First-principles data

Task: estimate the LDA result for a (11-20) film of KBaBi (about 12 Å thick, with Rb for the outermost K) (remark: doubtful).
Answer: work function 2.0 eV

Q: What does HSE06 give for the (110) surface of V5W4Cr [P4/mmm] (6.4 Å film)?
A: The work function is 5.0 eV.

Q: What does TASK give for monoclinic Ga$_{2}$La$_{5}$ [C2/c]?
A: The density of states within about 0.4 eV of the Fermi level is 0.899 states/eV per atom.

Q: What does HSE06 give for YAgAl4Ge2 [R-3m] (remark: doubtful: it includes the strain energy of another functional's geometry)?
A: The formation energy is -0.3 eV/atom.

Task: estimate the GGA-PBEsol result for Co3Pt2Al [P4/mmm].
Answer: bulk modulus 226 GPa

Task: estimate the r²SCAN result for the (0 0 1) facet of monoclinic AlInTe$_{3}$ [P2$_{1}$/c] (film 11.1 angstroms in thickness).
Answer: mean distance to the nearest neighbour 2.618 Å, distance between the film's outermost nuclei 10.12 Å and shortest distance between two atoms 2.504 Å

Q: What does HSE06 give for a Ga dopant on an Ir site in L10 IrV [P4/mmm] (with 6.25% gallium)?
A: The density of states within about 0.4 eV of the Fermi level is 0.560 states/eV per atom.

Q: What does HSE06+D3(BJ) give for a Te dopant on a Se site (site 4 of 5) in monoclinic ordered W$_{0.25}$Mo$_{0.75}$S$_{0.75}$Se$_{1.25}$ [Pm] (sublattice concentration 1/10)?
A: The calculated widest gap near the Fermi level is 1.259 eV and the calculated gap between filled and empty levels is 1.259 eV.

Q: What does r²SCAN give for a neutral vacant Cr site in tetragonal CrMoSc$_{2}$ [P4mm] (calculated in a cell of 32 atoms)?
A: The mean outward shift of the defect site's first shell of neighbours is -0.009 Å and the largest shift of a host atom is 0.107 Å.

Task: estimate the GGA-PBEsol result for cubic GaCoRhMn [F-43m].
Answer: lattice constant a 5.821 Å, density 9.650 g/cm³, mean distance to the nearest neighbour 2.520 Å and shortest distance between two atoms 2.520 Å

Task: estimate the TM result for a neutral native Hf interstitial in trigonal ordered HfSnS$_{2.5}$Se$_{1.5}$ [P3m1] (calculated in a cell of 48 atoms) (remark: doubtful).
Answer: net spin moment of the cell 0.415 μB and largest spin moment on one atom 0.039 μB

Task: estimate the r²SCAN result for monoclinic Hg$_{2}$Ag$_{3}$CuSi$_{2}$Se$_{4}$Te$_{4}$ [C2].
Answer: calculated band gap 0.6 eV

Task: estimate the r²SCAN result for the (101) surface of SrSc2In3 [P4/mmm] (6.9 Å film).
Answer: density of states within about 0.2 eV of the Fermi level 0.669 states/eV per atom

Q: What does GGA-PBEsol give for a (10-10) film of Ca3PtAl3Sn2 (about 12 Å thick (on the ordered crystal's own axes), with Sr for the outermost Ca)?
A: The mean distance to the nearest neighbour is 2.820 Å, the height between the outermost atoms is 11.76 Å and the distance from a replaced site to the nearest atom of the rest of the film is 3.054 Å.

Task: estimate the r2SCAN+D3(BJ) result for an O dopant on a N site (site 3 of 4) in monoclinic ordered Y$_{3}$Sc$_{0.5}$In$_{0.5}$N$_{4}$ [P2/m] (sublattice concentration 1/16).
Answer: substitution energy -3.0 eV

Task: estimate the r²SCAN result for an Au dopant on a Ca site in cubic Ta$_{2}$Ca$_{2}$O$_{7}$ [Fd-3m] (sublattice concentration 1/8).
Answer: lattice constant a 10.46 Å, mean distance from the doped site to its 2 nearest neighbours 2.069 Å and change in volume per atom 0.063 %